Relaxed structures from a DFT study of Sb on As's site at the As core of the perfect 60° dislocation in GaAs (F-43m)

They can include metastable forms and reference structures, such as a clean host or a free molecule. Learned potentials proposed many of the starting structures, and made any amorphous part.

The defect in the dipole's cell (As287Ga288Sb, charge +1, net moment 1 μB), relaxed in r2SCAN:
576
Lattice="18.9511 -19.7375 -0.8986 22.6495 19.7375 0.508 0 0 16.0337" pbc="T T T"
As 24.828 -0.431 -0.213
As 23.02 -3.706 0.026
Ga 18.363 -2.877 0.02
Ga 25.326 -2.868 0.027
Ga 23.183 -6.169 0.149
As 16.124 -3.753 0.101
As 20.642 -16.858 0.201
Ga 23.019 -16.02 0.2
As 23.187 -13.554 0.233
As 25.605 -10.269 0.235
Ga 20.928 -9.45 0.222
As 20.876 -6.989 0.167
As 27.957 -6.916 0.216
Ga 16.276 -6.203 0.224
As 30.335 -3.433 0.195
Ga 16.124 -16.041 0.259
As 16.279 -13.588 0.318
Ga 25.549 -12.759 0.254
Ga 18.579 -12.74 0.259
As 18.624 -10.283 0.262
Ga 27.95 -9.433 0.282
Ga 30.298 -5.988 0.28
Ga 11.651 -3.21 0.268
Ga 14.08 -9.514 0.382
As 14.031 -7.096 0.385
As 11.787 -10.294 0.498
Ga 32.873 -2.737 0.494
Ga 9.466 -6.384 0.595
As 7.153 -7.058 0.703
As 9.434 -3.99 0.7
As 40.419 -0.437 0.655
As 33.499 -0.318 0.735
Ga 35.908 0.445 0.687
As 36.461 2.867 0.83
Ga 5.16 -2.856 0.862
Ga 1.187 0.445 1.037
Ga 32.14 3.967 1.003
Ga 34.445 7.037 0.951
As 5.701 -0.427 1.062
Ga 8.109 0.404 1.111
As 8.831 2.784 1.135
As 29.904 3.109 1.141
As 32.133 6.355 1.053
Ga 27.565 7.072 1.236
As 27.52 9.492 1.249
Ga 29.812 10.27 1.151
Ga 11.376 3.518 1.34
As 11.317 6.043 1.281
Ga 13.665 6.948 1.349
As 13.66 9.461 1.288
Ga 22.978 10.285 1.349
Ga 25.328 13.59 1.331
Ga 25.453 3.745 1.416
As 18.419 6.169 1.421
As 25.317 6.189 1.353
Ga 20.725 6.994 1.41
As 20.674 9.453 1.378
Ga 16.007 10.283 1.357
As 23.025 12.741 1.374
As 16.063 12.768 1.358
Ga 18.424 13.562 1.396
As 25.494 16.045 1.408
As 16.284 2.863 1.5
As 23.219 2.863 1.515
Ga 18.588 3.707 1.513
As 18.616 16.024 1.454
Ga 20.99 16.865 1.458
As 14.485 -0.499 1.671
Ga 16.728 0.419 1.716
As 21.385 -0.436 1.784
As 28.274 -0.357 1.782
Ga 23.638 0.427 1.754
As 19.532 -3.715 2.044
Ga 21.808 -2.878 2.004
As 26.606 -3.654 2.075
Ga 14.94 -2.939 2.068
Ga 28.95 -2.768 2.129
Ga 30.269 0.905 2.069
As 17.201 -16.887 2.249
Ga 19.534 -16.019 2.212
Ga 22.037 -12.728 2.237
As 22.093 -10.264 2.228
Ga 24.422 -9.448 2.23
As 17.426 -7.011 2.23
As 24.389 -6.973 2.169
Ga 19.705 -6.171 2.166
Ga 26.716 -6.134 2.197
As 19.709 -13.56 2.255
Ga 15.186 -12.744 2.339
As 29.116 -10.304 2.31
Ga 17.487 -9.46 2.273
As 31.474 -6.881 2.316
As 12.74 -3.833 2.336
As 15.209 -10.312 2.37
Ga 12.868 -6.262 2.379
Ga 10.641 -9.52 2.522
Ga 33.852 -6.117 2.458
As 34.01 -3.634 2.505
As 10.611 -7.116 2.576
Ga 36.445 -2.861 2.564
Ga 6.074 -6.211 2.736
As 36.962 -0.431 2.679
Ga 39.341 0.42 2.665
As 6.162 -3.776 2.832
Ga 8.463 -3.095 2.771
Ga 32.57 0.731 2.783
Ga 35.464 3.788 2.855
As 35.542 6.209 2.934
As 9.086 -0.732 3.046
As 2.262 -0.412 3.033
As 33.174 3.085 2.976
Ga 4.637 0.444 3.067
As 5.203 2.87 3.099
Ga 7.648 3.639 3.144
Ga 31 7.115 3.08
As 30.967 9.518 3.134
Ga 28.765 3.905 3.163
As 7.758 6.126 3.167
As 28.721 6.312 3.222
Ga 10.133 6.912 3.264
As 24.115 9.459 3.344
Ga 12.487 10.329 3.272
Ga 26.396 10.306 3.27
As 26.426 12.743 3.315
As 12.687 2.738 3.366
As 26.602 2.916 3.427
As 14.888 6.141 3.375
As 21.89 6.165 3.419
Ga 17.219 6.98 3.411
Ga 24.168 7.01 3.362
As 17.183 9.454 3.369
Ga 19.513 10.27 3.383
As 19.57 12.734 3.397
Ga 21.899 13.566 3.388
Ga 24.423 16.892 3.429
Ga 13.183 0.283 3.546
As 19.779 2.866 3.544
Ga 15.013 3.663 3.459
Ga 22.053 3.711 3.505
As 22.091 16.023 3.451
Ga 20.177 0.42 3.744
Ga 27.05 0.501 3.737
As 17.915 -0.435 3.764
As 24.831 -0.43 3.8
As 23.021 -3.705 4.037
Ga 18.339 -2.876 4.019
Ga 25.327 -2.867 4.037
As 16.095 -3.741 4.101
As 20.642 -16.858 4.206
Ga 23.019 -16.017 4.205
As 23.187 -13.552 4.24
As 25.606 -10.268 4.245
Ga 20.929 -9.45 4.231
As 20.877 -6.989 4.177
As 27.957 -6.916 4.226
Ga 16.266 -6.189 4.228
Ga 23.184 -6.169 4.159
As 30.335 -3.433 4.204
Ga 16.124 -16.043 4.267
As 16.281 -13.591 4.326
Ga 25.549 -12.757 4.266
Ga 18.58 -12.739 4.267
As 18.626 -10.282 4.272
Ga 27.951 -9.433 4.295
Ga 30.298 -5.988 4.289
Ga 14.069 -9.483 4.375
As 14.01 -7.056 4.369
Ga 11.644 -3.026 4.386
As 11.154 -0.65 4.386
As 11.785 -10.286 4.505
Ga 32.872 -2.737 4.503
Ga 9.471 -6.37 4.612
As 7.16 -7.05 4.717
As 9.47 -3.985 4.733
As 40.412 -0.439 4.657
As 33.498 -0.318 4.743
Ga 35.907 0.445 4.695
As 36.461 2.867 4.838
Ga 5.167 -2.857 4.864
Ga 8.156 0.334 5.043
Ga 1.176 0.446 5.035
Ga 32.142 3.97 5.011
Ga 34.446 7.044 4.958
As 5.72 -0.441 5.056
As 8.827 2.75 5.144
As 29.906 3.111 5.149
As 32.134 6.358 5.061
Ga 27.566 7.076 5.244
Ga 29.816 10.279 5.161
Ga 11.354 3.47 5.317
As 11.316 6.015 5.284
As 13.657 9.452 5.296
As 27.524 9.496 5.258
Ga 25.33 13.589 5.337
Ga 25.451 3.745 5.425
As 18.411 6.16 5.429
As 25.318 6.19 5.362
Ga 13.654 6.934 5.355
Ga 20.718 6.988 5.418
As 20.671 9.448 5.386
Ga 16.003 10.277 5.365
Ga 22.976 10.283 5.356
As 23.027 12.739 5.381
As 16.061 12.763 5.366
Ga 18.421 13.558 5.403
As 25.501 16.041 5.411
As 16.262 2.846 5.504
As 23.217 2.863 5.524
Ga 18.566 3.697 5.521
As 18.613 16.021 5.461
Ga 20.986 16.862 5.463
As 14.454 -0.522 5.648
Ga 16.69 0.401 5.72
As 21.367 -0.436 5.788
As 28.279 -0.356 5.791
Ga 23.625 0.425 5.759
As 19.518 -3.712 6.045
Ga 21.797 -2.878 6.009
As 26.607 -3.654 6.084
Ga 14.933 -2.925 6.095
Ga 28.952 -2.768 6.139
Ga 30.272 0.907 6.079
Ga 19.534 -16.019 6.218
Ga 22.038 -12.729 6.245
As 22.094 -10.264 6.237
Ga 24.423 -9.448 6.239
As 17.419 -7.006 6.233
As 24.39 -6.973 6.178
Ga 19.699 -6.168 6.171
Ga 26.717 -6.133 6.206
As 17.202 -16.891 6.255
As 19.71 -13.561 6.263
Ga 15.184 -12.736 6.339
As 29.117 -10.318 6.317
Ga 17.483 -9.456 6.278
As 31.473 -6.886 6.324
As 15.203 -10.301 6.361
Ga 12.869 -6.277 6.393
As 12.751 -3.861 6.369
Ga 10.639 -9.523 6.534
Ga 33.85 -6.121 6.465
As 34.009 -3.637 6.513
As 10.61 -7.122 6.59
Ga 36.443 -2.863 6.571
Ga 6.07 -6.209 6.747
As 36.96 -0.433 6.686
Ga 39.339 0.418 6.67
As 6.154 -3.777 6.843
Ga 8.454 -3.091 6.784
Ga 32.573 0.732 6.792
Ga 35.465 3.79 6.862
As 35.541 6.212 6.941
As 2.246 -0.415 7.026
Ga 4.617 0.441 7.037
As 33.175 3.086 6.983
As 9.041 -0.724 7.093
As 5.197 2.865 7.101
Ga 7.644 3.623 7.143
Ga 30.999 7.114 7.088
As 30.965 9.516 7.143
Ga 28.765 3.905 7.171
As 7.757 6.114 7.172
As 28.721 6.312 7.23
Ga 10.134 6.891 7.266
Ga 12.485 10.322 7.279
Ga 26.394 10.305 7.278
As 26.423 12.741 7.324
As 12.668 2.712 7.361
As 26.603 2.915 7.434
As 14.88 6.127 7.382
As 21.886 6.162 7.426
Ga 17.209 6.971 7.419
Ga 24.165 7.008 7.37
As 17.179 9.446 7.377
As 24.113 9.457 7.352
Ga 19.508 10.265 7.39
As 19.567 12.73 7.404
Ga 21.896 13.563 7.394
Ga 24.42 16.888 7.428
Ga 13.143 0.251 7.536
As 19.77 2.862 7.549
Ga 14.992 3.645 7.464
Ga 22.046 3.707 7.512
As 22.088 16.02 7.455
Ga 27.049 0.5 7.741
As 17.895 -0.44 7.771
As 24.829 -0.431 7.802
Ga 20.16 0.417 7.751
As 23.017 -3.705 8.041
Ga 18.338 -2.877 8.029
Ga 25.324 -2.867 8.043
As 16.098 -3.745 8.116
As 20.64 -16.859 8.213
Ga 23.017 -16.02 8.208
As 23.187 -13.554 8.247
Ga 20.928 -9.449 8.237
As 20.875 -6.988 8.182
As 27.957 -6.919 8.234
Ga 16.267 -6.191 8.239
Ga 23.181 -6.168 8.165
As 30.336 -3.434 8.213
Ga 16.126 -16.045 8.271
As 16.282 -13.593 8.325
Ga 25.549 -12.762 8.269
Ga 18.58 -12.74 8.274
As 18.625 -10.282 8.276
As 25.606 -10.272 8.252
Ga 27.951 -9.437 8.299
Ga 30.298 -5.99 8.297
Ga 14.074 -9.502 8.379
As 14.019 -7.081 8.37
Ga 11.632 -3.039 8.391
As 11.12 -0.668 8.428
As 11.785 -10.291 8.514
Ga 32.874 -2.738 8.511
Ga 9.467 -6.374 8.623
As 7.156 -7.055 8.726
As 9.458 -3.991 8.747
As 40.409 -0.44 8.664
Ga 35.911 0.445 8.703
As 33.501 -0.318 8.752
As 36.462 2.866 8.845
Ga 5.148 -2.863 8.869
As 5.638 -0.439 9.046
Ga 1.171 0.445 9.036
Ga 32.141 3.967 9.019
Ga 34.446 7.04 8.967
Ga 8.04 0.316 9.052
As 8.798 2.724 9.149
As 32.133 6.355 9.069
As 29.906 3.108 9.156
Ga 29.813 10.275 9.169
Ga 11.334 3.43 9.315
As 11.313 5.989 9.294
Ga 27.564 7.074 9.252
As 13.654 9.444 9.304
As 27.521 9.493 9.266
Ga 25.323 13.584 9.344
Ga 25.451 3.744 9.432
As 18.406 6.153 9.436
As 25.317 6.188 9.369
Ga 13.648 6.922 9.361
Ga 20.714 6.984 9.425
As 20.667 9.444 9.394
Ga 15.999 10.272 9.372
Ga 22.972 10.279 9.363
As 23.02 12.735 9.389
As 16.058 12.759 9.373
Ga 18.418 13.556 9.41
As 25.486 16.036 9.418
As 16.253 2.836 9.51
As 23.217 2.862 9.53
Ga 18.56 3.689 9.528
As 18.611 16.02 9.468
Ga 20.983 16.861 9.468
As 14.416 -0.532 9.693
Ga 16.664 0.387 9.73
As 21.375 -0.437 9.786
As 28.275 -0.357 9.797
Ga 23.63 0.425 9.762
Ga 21.8 -2.879 10.016
As 19.523 -3.713 10.052
As 26.605 -3.655 10.09
Ga 14.937 -2.927 10.11
Ga 28.95 -2.769 10.145
Ga 30.271 0.904 10.085
Ga 19.534 -16.022 10.227
As 22.092 -10.265 10.244
Ga 24.421 -9.45 10.245
As 17.424 -7.009 10.241
As 24.388 -6.974 10.185
Ga 19.702 -6.169 10.178
Ga 26.715 -6.135 10.212
As 17.201 -16.887 10.265
As 19.709 -13.563 10.271
Ga 15.189 -12.753 10.343
Ga 22.037 -12.731 10.252
As 29.117 -10.318 10.323
Ga 17.486 -9.46 10.286
As 31.474 -6.885 10.331
As 12.768 -3.91 10.343
As 15.213 -10.324 10.36
Ga 12.873 -6.32 10.389
Ga 10.636 -9.531 10.543
Ga 33.851 -6.12 10.473
As 34.011 -3.636 10.521
As 10.604 -7.132 10.6
Ga 36.446 -2.862 10.58
As 36.966 -0.432 10.696
Ga 39.347 0.419 10.683
Ga 6.064 -6.214 10.752
As 6.145 -3.783 10.847
Ga 8.438 -3.067 10.781
Ga 32.572 0.729 10.799
Ga 35.465 3.785 10.87
As 35.542 6.206 10.948
As 2.222 -0.415 11.037
Ga 4.577 0.45 11.04
As 33.174 3.083 10.991
As 9.004 -0.708 11.057
As 5.19 2.866 11.109
Ga 7.642 3.624 11.142
Ga 30.997 7.108 11.096
As 30.962 9.509 11.15
Ga 28.764 3.902 11.178
As 7.754 6.115 11.181
As 28.719 6.308 11.238
Ga 10.132 6.891 11.265
Ga 12.485 10.323 11.284
Ga 26.391 10.302 11.285
As 26.417 12.738 11.331
As 12.672 2.692 11.387
As 26.601 2.913 11.441
As 14.88 6.125 11.389
As 21.887 6.163 11.433
Ga 17.211 6.97 11.427
Ga 24.165 7.008 11.377
As 17.178 9.446 11.384
As 24.111 9.455 11.359
Ga 19.508 10.265 11.398
As 19.564 12.729 11.411
Ga 21.892 13.562 11.402
Ga 24.407 16.886 11.433
Ga 14.999 3.642 11.475
Ga 22.05 3.709 11.518
As 22.078 16.019 11.463
As 19.777 2.862 11.553
Ga 13.268 0.269 11.689
Ga 20.182 0.418 11.75
Ga 27.047 0.498 11.749
As 17.924 -0.44 11.761
As 24.828 -0.432 11.81
As 23.018 -3.706 12.049
Ga 18.349 -2.876 12.037
As 16.108 -3.745 12.124
Ga 25.325 -2.868 12.051
As 20.64 -16.859 12.225
Ga 23.017 -16.021 12.219
Ga 20.927 -9.451 12.247
As 20.875 -6.989 12.191
As 27.957 -6.918 12.24
Ga 16.273 -6.196 12.247
Ga 23.181 -6.17 12.173
As 30.336 -3.434 12.22
Ga 16.125 -16.042 12.284
As 16.279 -13.589 12.341
As 23.186 -13.555 12.257
Ga 25.548 -12.76 12.277
Ga 18.58 -12.741 12.283
As 18.624 -10.284 12.286
As 25.604 -10.271 12.26
Ga 27.95 -9.436 12.305
Ga 30.298 -5.989 12.304
Ga 14.085 -9.537 12.377
As 14.041 -7.125 12.354
Ga 11.686 -3.206 12.394
As 11.225 -0.823 12.439
As 11.787 -10.3 12.521
Ga 32.874 -2.737 12.519
Ga 9.459 -6.384 12.633
As 7.149 -7.064 12.732
As 9.445 -3.996 12.741
As 40.417 -0.438 12.681
Ga 35.911 0.445 12.712
As 33.501 -0.318 12.76
Ga 5.133 -2.861 12.861
As 36.462 2.866 12.855
As 5.615 -0.431 13.04
Ga 8.001 0.338 12.993
Ga 32.14 3.964 13.027
Ga 34.445 7.033 12.975
Ga 1.183 0.444 13.062
As 32.132 6.352 13.077
As 8.799 2.729 13.158
As 29.904 3.107 13.165
Ga 29.809 10.266 13.176
Ga 11.345 3.469 13.316
As 11.315 6.012 13.301
Ga 27.563 7.07 13.26
As 13.657 9.453 13.311
As 27.517 9.489 13.273
Ga 25.32 13.585 13.349
Ga 25.451 3.743 13.44
As 18.417 6.166 13.444
As 25.315 6.186 13.377
Ga 13.658 6.936 13.366
Ga 20.723 6.991 13.433
As 20.671 9.45 13.402
Ga 16.004 10.278 13.379
Ga 22.974 10.282 13.371
As 23.019 12.738 13.396
As 16.061 12.764 13.381
Ga 18.422 13.56 13.42
As 25.475 16.038 13.423
As 16.281 2.849 13.518
As 23.217 2.862 13.538
Ga 18.581 3.704 13.533
As 18.615 16.023 13.479
Ga 20.988 16.863 13.482
Ga 16.782 0.408 13.749
As 14.548 -0.492 13.754
As 21.375 -0.436 13.799
As 28.274 -0.358 13.806
Ga 23.631 0.424 13.772
Ga 21.804 -2.878 14.026
As 19.527 -3.714 14.062
As 26.605 -3.655 14.099
Ga 14.961 -2.935 14.125
Ga 30.27 0.903 14.092
Ga 19.534 -16.021 14.239
As 24.388 -6.974 14.193
Ga 19.703 -6.17 14.189
Ga 26.715 -6.134 14.22
Ga 28.95 -2.77 14.153
As 17.201 -16.887 14.276
As 19.709 -13.562 14.281
Ga 22.037 -12.731 14.262
As 22.092 -10.265 14.253
As 29.117 -10.31 14.331
Ga 17.485 -9.463 14.295
Ga 24.421 -9.449 14.254
As 17.424 -7.013 14.251
As 31.474 -6.883 14.34
As 12.838 -4.028 14.343
Ga 15.186 -12.742 14.361
As 15.206 -10.31 14.387
Ga 12.918 -6.416 14.388
Ga 10.634 -9.539 14.548
Ga 33.852 -6.119 14.482
As 34.011 -3.635 14.53
As 10.616 -7.141 14.6
Ga 36.446 -2.861 14.59
As 36.964 -0.431 14.706
Ga 39.345 0.419 14.694
Ga 6.048 -6.237 14.757
As 6.089 -3.806 14.849
Ga 8.376 -3.142 14.775
Ga 32.571 0.73 14.808
Ga 35.464 3.786 14.88
As 33.174 3.084 15.001
As 35.542 6.208 14.959
As 8.698 -0.711 15.071
As 2.259 -0.413 15.061
Ga 4.632 0.448 15.083
As 5.197 2.871 15.123
Ga 7.64 3.63 15.148
Ga 30.996 7.105 15.105
Sb 11.258 -0.854 15.178
Ga 28.763 3.901 15.187
As 7.755 6.119 15.189
As 28.717 6.307 15.247
As 30.961 9.505 15.158
Ga 10.13 6.903 15.276
Ga 12.487 10.327 15.294
Ga 26.387 10.295 15.294
As 26.403 12.729 15.339
As 12.724 2.856 15.412
As 14.908 6.179 15.398
As 21.888 6.164 15.443
Ga 17.237 7.001 15.436
Ga 24.166 7.006 15.386
As 17.191 9.468 15.394
As 24.108 9.453 15.369
Ga 19.52 10.278 15.407
As 19.573 12.74 15.422
Ga 21.901 13.569 15.413
As 26.6 2.913 15.451
Ga 15.071 3.718 15.485
Ga 22.054 3.711 15.528
As 22.09 16.025 15.476
Ga 24.422 16.891 15.452
As 19.782 2.866 15.565
Ga 13.42 0.516 15.685
As 17.949 -0.437 15.802
Ga 20.201 0.423 15.776
Ga 27.047 0.498 15.759
